First-principles data

compound; space group; theory; remark; enthalpy of formation [eV/atom]
C12H16Cl2CuN4O8; P-1, no. 2; rVV10; -; -0.17
GaAl3P3As; P3m1; mBEEF; -; -0.66
In2Sb4N3P3; P3m1, no. 156; r²SCAN+rVV10; doubtful: it includes the strain energy of another functional's geometry; 0.31
Li5Si; P-62m; RPA@r²SCAN; -; -0.16